crystal; space group; method; result
C20H14F4O4; P-1; r2SCAN+rVV10; "electron density of states mass 14 m_e; effective density of conduction states at 300 K 1.3e+21 per cm³; distance to the next conduction band 1.90 eV; hole mass 5.0 m_e; hole density of states mass 4.8 m_e; effective density of valence states at 300 K 2.7e+20 per cm³"
NaNdTe2; R-3m; r2SCAN+rVV10 shifted to the HSE06 gap; "refractive index at 589 nm (across c) 3.12; refractive index at 589 nm (along c) 2.81"
V(SO4)2; C2/m; r2SCAN+U+rVV10 shifted to the HSE06 gap; "onset of direct absorption at 1 per μm 3.22 eV; calculated onset above band gap 0.18 eV; onset of direct absorption at 10 per μm 3.55 eV; direct absorption at 589 nm 0.00 per μm; efficiency of an ideal solar cell 0.5 μm thick by direct absorption 3.0 %"
rhombohedral In2BiTe; R-3m; r2SCAN+rVV10; formation energy -0.19 eV/atom
orthorhombic Cs2CN2; Immm; r2SCAN+rVV10; "nearest neighbours (C–N) 1.23 Å; nearest neighbours (Cs–N) 3.06 Å"
Sr4BiO7; P21; DFT (r2SCAN); "field gradient Vzz (Bi) -12.6 ×10²¹ V/m²; field gradient's asymmetry (Bi) 0.75; quadrupole coupling size (Bi) 128 MHz; highest NQR line (Bi) 20.4 MHz"
orthorhombic RbCeScSe5; Cmcm; r2SCAN+rVV10; electron mass (along a) 8.2 m_e
monoclinic AgTaF6; C2/m; DFT (r2SCAN); "mean Bader charge (Ag) 0.87 e; mean Bader charge (Ta) 3.29 e; mean Bader charge (F) -0.69 e"